Calculated properties

DFT (r2SCAN) run on In2BP3 [I-4m2], -1.5% uniaxial strain along [001] finished: calculated smallest direct gap = 0.539 eV